| compound | space group | method | result |
|---|---|---|---|
| CrCo2GaC | P4/mmm, tetragonal | r2SCAN | Im ε_inter at ħω = 0.5 eV 22; Im ε_inter at ħω = 0.75 eV 26; Im ε_inter at ħω = 1 eV 18; Im ε_inter at ħω = 1.25 eV 20; Im ε_inter at ħω = 1.5 eV 20; Im ε_inter at ħω = 2 eV 19 |
| Hf3Ga2Al2 | Immm, orthorhombic | r2SCAN | Im ε_inter at ħω = 3 eV 17; Im ε_inter at ħω = 5 eV 13 |
| Zr2Ni3Si | R-3m, rhombohedral | r2SCAN | Im ε_inter at ħω = 3 eV 16; Im ε_inter at ħω = 5 eV 9.0 |
| Sc5ZrIn4 | P4/mmm, tetragonal | r2SCAN | Im ε_inter at ħω = 3 eV 14; Im ε_inter at ħω = 5 eV 9.3 |
| La2Sc4Sn3O2 | I4/mmm, tetragonal | r2SCAN | Im ε_inter at ħω = 3 eV 12; Im ε_inter at ħω = 5 eV 7.8 |
| Zr2Pt | Pnma, orthorhombic | r2SCAN | Im ε_inter at ħω = 3 eV 15; Im ε_inter at ħω = 5 eV 13 |
| Mg3Ag2In | P4/mmm, tetragonal | r2SCAN | Im ε_inter at ħω = 3 eV 6.5; Im ε_inter at ħω = 5 eV 1.6 |
| CaCo4Ge6 | I-42m, tetragonal | r2SCAN | Im ε_inter at ħω = 3 eV 20; Im ε_inter at ħω = 5 eV 13 |